Within r²SCAN, ErBO3 [R-3c] is found to have a density of 6.53 g/cm³ and a decomposition energy (negative if stable) of 34 meV per atom.
MgErRbBr6 [P312] was studied in r2SCAN+rVV10, where its density equals 3.97 g/cm³ and its decomposition energy (negative if stable) equals 20 meV per atom.
Co5Mn4Li3Sb4 [P-43m] was studied in r²SCAN, where its density equals 7.77 g/cm³, its decomposition energy (negative if stable) equals 162 meV per atom, its E_coh per atom equals 3.39 eV per atom and its Fermi-level density of states equals 0.37 per eV per atom.
Within HSE, Be12Mg3Li2SiN12 [P-31m] is found to have a density of 3.06 g/cm³ and a decomposition energy (negative if stable) of 73 meV per atom.
Within r2SCAN+rVV10, NaPrSnSe3 [P3m1] is found to have a density of 5.19 g/cm³ and a decomposition energy (negative if stable) of 40 meV per atom.
Within r2SCAN+rVV10, Li2H [Pbcn] is found to have a density of 0.70 g/cm³, a decomposition energy (negative if stable) of 143 meV per atom, an E_coh per atom of 2.04 eV per atom and a Fermi-level density of states of 0.18 per eV per atom.
Within r²SCAN, TiLuLiO4 [Pnma] is found to have a density of 6.52 g/cm³, a decomposition energy (negative if stable) of 111 meV per atom and an E_coh per atom of 6.37 eV per atom.
Cu3K2Se3 [Cmc21] was studied in r2SCAN+rVV10, where its density equals 3.94 g/cm³, its decomposition energy (negative if stable) equals 95 meV per atom, its E_coh per atom equals 3.42 eV per atom and its Fermi-level density of states equals 0.23 per eV per atom.
CoMgB4 [Pbam] was studied in r²SCAN, where its density equals 4.17 g/cm³, its decomposition energy (negative if stable) equals -5 meV per atom, its E_coh per atom equals 5.44 eV per atom and its Fermi-level density of states equals 0.12 per eV per atom.
NiCoFe4 [P3m1] was studied in r²SCAN, where its density equals 8.18 g/cm³, its decomposition energy (negative if stable) equals 28 meV per atom, its E_coh per atom equals 4.77 eV per atom and its Fermi-level density of states equals 0.74 per eV per atom.
NbSc2B5 [Cmcm] was studied in r²SCAN, where its density equals 4.73 g/cm³, its decomposition energy (negative if stable) equals 45 meV per atom, its E_coh per atom equals 6.54 eV per atom and its Fermi-level density of states equals 0.20 per eV per atom.
Ag2Li3NaSb2 [P-4m2] was studied in r2SCAN+rVV10, where its density equals 5.56 g/cm³, its decomposition energy (negative if stable) equals 14 meV per atom and its E_coh per atom equals 2.70 eV per atom.
SrRbAsO3 [P213] was studied in GGA-PBEsol, where its density equals 3.97 g/cm³ and its decomposition energy (negative if stable) equals -17 meV per atom.
SnMgAsP [I212121] was studied in r2SCAN+rVV10, where its density equals 3.97 g/cm³, its decomposition energy (negative if stable) equals 3 meV per atom and its E_coh per atom equals 3.37 eV per atom.
BiTe2 [C2/m] was studied in r2SCAN+rVV10, where its density equals 7.32 g/cm³, its decomposition energy (negative if stable) equals 47 meV per atom and its E_coh per atom equals 2.69 eV per atom.
Within r2SCAN+U, Al2Ni2CuCs5O10 [P1] is found to have a density of 4.21 g/cm³ and a decomposition energy (negative if stable) of 44 meV per atom.
Within r2SCAN+rVV10, Ag2NOF7 [C2] is found to have a density of 3.72 g/cm³, a decomposition energy (negative if stable) of 23 meV per atom and an E_coh per atom of 2.83 eV per atom.
Within r²SCAN, calciborite (calcium metaborate) [Pccn] is found to have a density of 2.89 g/cm³, a decomposition energy (negative if stable) of -11 meV per atom and an E_coh per atom of 6.59 eV per atom. When it is measured, the density is 2.88 g/cm³ (calciborite, measured specific gravity).
InZnHgCuTe4 [I-4] was studied in r²SCAN, where its density equals 6.39 g/cm³, its decomposition energy (negative if stable) equals 2 meV per atom and its E_coh per atom equals 2.54 eV per atom.
Within r²SCAN, GaBe2C [P-3m1] is found to have a density of 4.23 g/cm³, an E_coh per atom of 4.67 eV per atom and a Fermi-level density of states of 0.098 per eV per atom.
BS (boron monosulfide) [C2/m] was studied in rev-vdW-DF2, where its density equals 2.53 g/cm³ and its decomposition energy (negative if stable) equals -62 meV per atom.
Within r²SCAN, Ba2TiNb4O9 [P4/mmm] is found to have a density of 6.64 g/cm³, a decomposition energy (negative if stable) of 7 meV per atom, an E_coh per atom of 6.64 eV per atom and a Fermi-level density of states of 0.19 per eV per atom.
Within r2SCAN+rVV10, PtPdS3 [P-1] is found to have a density of 6.36 g/cm³, an E_coh per atom of 4.22 eV per atom and a Fermi-level density of states of 0.204 per eV per atom.
Mn4Co3Ni [Im-3m] was studied in r²SCAN, where its density equals 8.06 g/cm³, its decomposition energy (negative if stable) equals 45 meV per atom, its E_coh per atom equals 4.15 eV per atom and its Fermi-level density of states equals 0.68 per eV per atom.